Mo6Nb5Ti in Immm, neutral niobium-site vacancy (V_{Nb}) (site 2 of 3), relative to the pure elements, supercell of 24 atoms; DFT-PBEsol; formation enthalpy 4.5 eV
Ga4ZnBa2Ge3 in P-4m2, neutral gallium-site vacancy (V_{Ga}) (site 2 of 3), relative to the pure elements, supercell of 30 atoms; DFT-r2SCAN; formation enthalpy 0.1 eV
AgPt2Te3 in P-3m1, neutral interstitial platinum (Pt_{i}), relative to the pure elements, supercell of 36 atoms; DFT-PBEsol; formation enthalpy 0.5 eV
PtCa2O4 in Cmmm, neutral oxygen-site vacancy (V_{O}) (5-fold site), relative to the pure elements, supercell of 28 atoms; r2SCAN+D3(BJ); formation enthalpy 3.9 eV